r2SCAN predicts that AlCu3HfLu (P63mc, hexagonal) has a mean atomic volume of 15.8 Å^3/atom.
r2SCAN+rVV10 gives TcPdBr6 (R3, rhombohedral) a mean atomic volume of 27.4 Å^3/atom.
r2SCAN+rVV10 predicts that Ir3GaSe5 (P21, monoclinic) (non-spin-polarized) has a mean atomic volume of 18.6 Å^3/atom.
r2SCAN predicts that Mg2RbPS (I4mm, tetragonal) has a mean atomic volume of 26.2 Å^3/atom.